Q: What does DFT-LDA give for Ti₉C₄ (P31m, #157) (compare: mixture)?
A: The calculated band gap in LDA is 0.00 eV.